Calculated properties

crystal  space group  system  method  result  experiment
h-BaO₃Ti  -  -  PET-MAD-S 1.6 (machine-learned potential)  lowest optical-branch frequency at the BZ center (negative for an imaginary mode) -127.9 cm⁻¹  -
CaF₂Na₂O  No. 123  biaxial ε_∥ = -1%, (001) plane  DFT (PBEsol)  lowest optical-branch frequency at the BZ center (negative for an imaginary mode) 106.6 cm⁻¹; ε_∞ (isotropic average) 2.321; orientationally averaged refractive index in the long-wavelength limit 1.523; optical birefringence (extraordinary minus ordinary) 0.053  -
3R-WS2  R3m  +2.4% shear strain between [1-100] and [0001]  GFN1-xTB (tight binding)  lowest optical-branch frequency at the BZ center (negative for an imaginary mode) 309.3 cm⁻¹  -
AlN₃Sc₂  No. 164  -  DFT (PBEsol)  lowest optical-branch frequency at the BZ center (negative for an imaginary mode) 186.4 cm⁻¹; ε_∞ (isotropic average) 9.373; orientationally averaged refractive index in the long-wavelength limit 3.062  -
SiTi  No. 65  -  DFT (PBEsol)  lowest optical-branch frequency at the BZ center (negative for an imaginary mode) 147.4 cm⁻¹  -
AgClCsF  No. 123  -  PET-MAD-S 1.6 (machine-learned potential)  lowest optical-branch frequency at the BZ center (negative for an imaginary mode) -147.9 cm⁻¹  -
1T-TaSe2  P-3m1  -  PBE+D3(BJ)  lowest optical-branch frequency at the BZ center (negative for an imaginary mode) 156.2 cm⁻¹  -
WCu  P4/mmm  -  DFT (PBEsol)  lowest optical-branch frequency at the BZ center (negative for an imaginary mode) 155.1 cm⁻¹  -
GaP  No. 166  -  DFT (PBEsol)  lowest optical-branch frequency at the BZ center (negative for an imaginary mode) 67.14 cm⁻¹  -
Hg₂MgTe₃  No. 156  -  AM05  lowest optical-branch frequency at the BZ center (negative for an imaginary mode) 20.84 cm⁻¹  -
CaHf₂O₆Sn  No. 38  -  SevenNet-l3i5 (machine-learned potential)  lowest optical-branch frequency at the BZ center (negative for an imaginary mode) 59.37 cm⁻¹  -
Ti2Nb3C2N3  Amm2  -  SevenNet-0 (machine-learned potential)  lowest optical-branch frequency at the BZ center (negative for an imaginary mode) 47.38 cm⁻¹  -
TaTe₄W  No. 164  -  rVV10  lowest optical-branch frequency at the BZ center (negative for an imaginary mode) 13.07 cm⁻¹  -
R8 Si  No. 148  biaxial ε_∥ = +0.5%, (0001) plane  SevenNet-0 (machine-learned potential)  lowest optical-branch frequency at the BZ center (negative for an imaginary mode) 130.1 cm⁻¹  -
O₄SZn  No. 82  -  DFT (PBEsol)  lowest optical-branch frequency at the BZ center (negative for an imaginary mode) 99.99 cm⁻¹; ε_∞ (isotropic average) 2.411; orientationally averaged refractive index in the long-wavelength limit 1.553; optical birefringence (extraordinary minus ordinary) 0.019  O4SZn (zincosite): refractive index = 1.669 (at 589 nm)
antifluorite K₂O  -  uniaxial strain ∥ [111]: -0.8%  DFT (PBEsol)  lowest optical-branch frequency at the BZ center (negative for an imaginary mode) 156.1 cm⁻¹; ε_∞ (isotropic average) 3.204; orientationally averaged refractive index in the long-wavelength limit 1.790; optical birefringence (extraordinary minus ordinary) 0.003  -
B4P2AsSb  Pmm2  +1% uniaxial strain along [001]  GFN1-xTB (tight binding)  lowest optical-branch frequency at the BZ center (negative for an imaginary mode) 114.5 cm⁻¹  -
CSi₃  No. 156  -  PET-OMAD-S (machine-learned potential)  lowest optical-branch frequency at the BZ center (negative for an imaginary mode) 166.2 cm⁻¹  -
Cl₄CuGa  No. 12  -  MACE-MPA-0+D3(BJ) (machine-learned potential)  lowest optical-branch frequency at the BZ center (negative for an imaginary mode) 42.12 cm⁻¹  -
gamma-GaSe  R3m  -  r2SCAN+D3(BJ)-ATM  lowest optical-branch frequency at the BZ center (negative for an imaginary mode) 59.35 cm⁻¹  -
NbW  Cmmm  -1.5% uniaxial strain along [010]  DFT (PBEsol)  lowest optical-branch frequency at the BZ center (negative for an imaginary mode) 163.1 cm⁻¹  -
Si₃Sn  No. 115  -  DFT-LDA  lowest optical-branch frequency at the BZ center (negative for an imaginary mode) 93.77 cm⁻¹  -
WCrAlC  P63mc  -  MACE-MPA-0 (machine-learned potential)  lowest optical-branch frequency at the BZ center (negative for an imaginary mode) 62.25 cm⁻¹  -
GeSi₃  No. 115  -  PET-OMAD-S (machine-learned potential)  lowest optical-branch frequency at the BZ center (negative for an imaginary mode) 113.8 cm⁻¹  -